DFT results

- alpha-Al2S3 in P61, +2% biaxial strain in the (0001) plane, other dimensions held: HSE06@PBE calculated smallest direct gap 4.283 eV; vs measured: unstrained Al2S3 (α, P61): band gap = 4.1 eV (300 K)
- ordered Ga₀.₇₅Al₀.₂₅P in Cm, no. 8, (001) biaxial strain, ε∥ = +3%, ε⊥ = 0: HSE06@PBE calculated smallest direct gap 1.845 eV
- Al₄BGaN₆ in Cm, no. 8, external pressure of 9 GPa: HSE06@PBE calculated smallest direct gap 5.062 eV
- ClNSr₂ in R3̄m, no. 166: PW91 calculated smallest direct gap 1.950 eV
- Pb4SSeTe2 in P2/m, +5.4% shear strain between [100] and [010]: HSE03 calculated smallest direct gap 0.649 eV
- KBiZr2O6 in Pmm2, at 7.5 GPa: GLLB-SC calculated smallest direct gap 6.583 eV
- N₂SZr₂ in P6₃/mmc, no. 194, +2.25% shear, axes [11̄00] and [112̄0]: DFT-r2SCAN calculated smallest direct gap 1.983 eV
- wurtzite MgTe in P63mc: GW (G₀W₀@PBE) calculated smallest direct gap 3.526 eV; vs measured: band gap = 3.49 eV (β, wurtzite, direct)
- ordered KGeCl₁.₅Br₁.₅ in P4̄m2, no. 115: rSCAN calculated smallest direct gap 0.505 eV
- HfO₆Si₂ in C222, no. 21, external pressure of 4 GPa: DFT-PBEsol calculated smallest direct gap 5.146 eV
- Al₂CaO₆Ti in R32, no. 155: DFT-r2SCAN calculated smallest direct gap 2.492 eV
- ordered MnS₀.₅Se₀.₅ in R3̄m, no. 166, +1.5% isotropic strain within the (0001) plane: DFT-r2SCAN calculated smallest direct gap 2.071 eV